Formula  Symmetry  Theory  Mean ε2 over 800–2500 nm (interband only, no Drude term)
AlY4TeSe2  P2/m  r²SCAN+rVV10  20
Ba2PtSi  P21/m  r2SCAN  16